| Compound | Symmetry | Functional | Result |
|---|---|---|---|
| NbZr2Y3N6 | #12 | r²SCAN | unscreened intraband plasma energy 4.81 eV; smallest principal Drude plasma energy ħω_p 4.38 eV; energy of the lowest plasmon mode 14.11 eV; plasmonic FOM (−Re ε/Im ε) at 633 nm 1.9; total solar absorptance of an opaque surface 37 %; luminous transmittance of a 10 nm thick film 72 % |
| CuPt14Mo | #123 | r²SCAN | unscreened intraband plasma energy 4.54 eV; smallest principal Drude plasma energy ħω_p 3.57 eV; plasmonic FOM (−Re ε/Im ε) at 633 nm 0.94; total solar absorptance of an opaque surface 22 %; luminous transmittance of a 10 nm thick film 15 %; spectral extent of optical hyperbolicity 0.00 eV |
| Sc3Ni8Ga | R3m | r²SCAN | unscreened intraband plasma energy 2.97 eV; smallest principal Drude plasma energy ħω_p 2.71 eV; energy of the lowest plasmon mode 13.02 eV; plasmonic FOM (−Re ε/Im ε) at 633 nm 0.42; total solar absorptance of an opaque surface 37 %; luminous transmittance of a 10 nm thick film 24 % |
| Mn4ZrYGe4 | #123 | r²SCAN | unscreened intraband plasma energy 2.08 eV; smallest principal Drude plasma energy ħω_p 1.87 eV; energy of the lowest plasmon mode 16.58 eV; total solar absorptance of an opaque surface 50 %; luminous transmittance of a 10 nm thick film 27 %; spectral extent of optical hyperbolicity 0.00 eV |